First-principles data

interstitial H in amorphous In-Ga oxide (In:Ga = 1:1), 180-atom sample no. 5
functional: r²SCAN + transition-state theory
remark: a learned potential made the glass; the activation energy is too high, to judge by measurements
Ea from an Arrhenius fit of the defect diffusivity over 100–400 °C, charge state +1: 1.06 eV
log10 of the pre-exponential factor of the diffusion coefficient in cm²/s, q = +1, from 100 to 400 °C: -1.7

amorphous indium zinc oxide (In:Zn = 1:2 in atomic ratio) with interstitial hydrogen, 156-atom supercell, sample 7
functional: r²SCAN + transition-state theory
remark: a learned potential made the glass; the activation energy is too high, to judge by measurements; corrected for the glass's own relaxation
Ea from an Arrhenius fit of the defect diffusivity over 100–400 °C, charge state +1: 0.96 eV
log10 of the pre-exponential factor of the diffusion coefficient in cm²/s, q = +1, from 100 to 400 °C: -1.8

interstitial H in amorphous In-W oxide (In:W = 5:1), 165-atom sample no. 6
functional: HSE06 + transition-state theory with r²SCAN prefactors
remark: a learned potential made the glass; the activation energy is too high, to judge by measurements on In-Ga-Zn oxides
Ea from an Arrhenius fit of the defect diffusivity over 100–400 °C, charge state +1: 1.47 eV
log10 of the pre-exponential factor of the diffusion coefficient in cm²/s, q = +1, from 100 to 400 °C: 0.1